First-principles data

## gas-phase dissociation Sb(OH)(OiPr)2⁺ → Sb(OiPr)2 + OH⁺
ωB97M-V//ωB97X-D3(BJ) results
remark: not checked against measurements
dissociation energy at 0 K: 7.88 eV

## diamond (C), Sn_C-N_C, charge 0, spin 1/2, about Cs symmetry, nucleus: C with 4 C at 1.54 to 1.55 Å, 2.52 Å from the atom with the most spin, mean of 2 alike
HSE06 results
principal ¹³C hyperfine value (smallest in size): 11.0 MHz
principal ¹³C hyperfine value (middle in size): 11.5 MHz
principal ¹³C hyperfine value (largest in size): 15.0 MHz
core-polarization part of the isotropic ¹³C hyperfine coupling: -0.70 MHz

## monoclinic HfO2 (space group P21/c), Ca on Hf's site next to interstitial F, net spin 1 μB at charge -2 and 0 μB at charge -3, in a metastable form at charge -2
DD-r²SCAN results
remark: one charge is never the lowest (negative U); the host also self-traps holes; such barriers missed their lab check, and real ones can be far lower
Marcus capture barrier (hole capture at charge -3): 0.07 eV

## monoclinic Ga2O3, S_O-Mg_Ga, charge-state-specific ground-state geometry
DD-r²SCAN results
remark: the pair may not be bound; not checked against measurements
transition level above valence band (+1/-1): 2.70 eV
pressure coefficient of the transition level's height above the valence band (+1/-1): 5 meV/GPa
pressure coefficient of the transition level's depth below the conduction band (+1/-1): 40 meV/GPa